Computed values

RPBE on r2SCAN geometries predicts that molybdenum at an interstitial site in trigonal divanadium nitride (space group P-31m, no. 162) (remark: not checked against measurements) has a solution energy (against bulk Mo) of 6.12 eV. RPBE on rescaled r2SCAN geometries gives interstitial C in TiB2 (space group P6/mmm) (most stable site, C taken from diamond) (remark: not checked against measurements) a solution energy (without zero-point energy) of 5.90 eV. DFT-r2SCAN predicts that oxygen trapped by the carbon vacancy in cubic zirconium carbide (space group Fm-3m, no. 225) (O neighboring 6 Zr, incl. C vacancy formation, μ_O from O2(g), μ_C from pure C) (remark: not checked against measurements) has a solution energy (without zero-point energy) of -4.71 eV and a solution energy (with zero-point energy) of -4.70 eV. r2SCAN+rVV10 on rescaled r2SCAN geometries predicts that chlorine trapped by the hafnium vacancy in hexagonal hafnium diboride (space group P6/mmm, no. 191) (Cl neighbouring 4 B and 2 Hf, vacancy creation included, Cl from HCl precursor giving off H2, Hf removed to its elemental phase) (remark: not checked against measurements) has a solution energy (without zero-point energy) of 10.31 eV and a solution energy (with zero-point energy from r2SCAN) of 10.31 eV. PBEsol on r2SCAN geometries gives a bismuth substitutional on aluminum in cubic Ir-Al compound IrAl (space group Pm-3m, no. 221) (remark: not checked against measurements) a solution energy (against bulk Bi and bulk Al) of 6.26 eV. DFT-r2SCAN gives an extra La atom in amorphous La2Si2O7 (charge +2, Fermi level at mid-gap, mean over cells' lowest sites) (remark: not checked against measurements; a learned potential made the glass; charge or spin leaves the guest in some cells) a solution energy (against bulk La) of -3.17 eV and a solution energy (against a free La atom) of -7.09 eV. DFT-r2SCAN predicts that Ta interstitial in a-Hf41Si11N48 (inserted into the largest voids, then relaxed, average over sites) (remark: not checked against measurements; a learned potential made the glass) has a solution energy (against bulk Ta) of 0.92 eV. PBE0-D3(BJ) on r2SCAN+rVV10 geometries predicts that one Ar atom in Ta3N5 in non-crystalline form (guest in the most stable position of one cell, its centre 0.3 Å from the nearest atom of the empty glass, nearest guest–host pair Ar–Ta at 2.81 Å) (remark: not checked against measurements; a learned potential made the glass; bonds of the glass change) has a solution energy (from the free gas, negative if bound) of 1.83 eV. DFT-r2SCAN predicts that argon at an interstitial site in hexagonal Ti2AlC (titanium aluminum carbide) (space group P6_3/mmc, no. 194) (favoured position for Ar, neighbours 2 Ti and 3 Al, strong Al relaxation off the ideal lattice, isolated Ar atom as reference) (remark: not checked against measurements) has a solution energy (without zero-point energy) of 5.82 eV and a solution energy (with zero-point energy) of 5.86 eV. DFT-r2SCAN gives a scandium substitutional on niobium in hexagonal niobium diboride (space group P6/mmm, no. 191) (remark: not checked against measurements; the ideal crystal is unstable in this method) a solution energy (against bulk Sc and bulk Nb) of -1.49 eV. PBEsol on rescaled r2SCAN geometries predicts that boron at an interstitial site in tetragonal Ti2CN (space group I4_1/amd, no. 141) (most stable site, B next to 1 N and 2 C and 1 Ti, B taken from B2H6 with release of H2) (remark: not checked against measurements) has a solution energy (without zero-point energy) of 3.35 eV and a solution energy (with zero-point energy from r2SCAN) of 3.06 eV. r2SCAN+rVV10 on r2SCAN geometries predicts that Ir interstitial in a-MgSiO3 (q = +3 e, Fermi level in mid-gap, arithmetic mean over the global-minimum sites of the cells) (remark: not checked against measurements; a learned potential made the glass) has a solution energy (against bulk Ir) of 6.06 eV and a solution energy (against a free Ir atom) of -1.52 eV.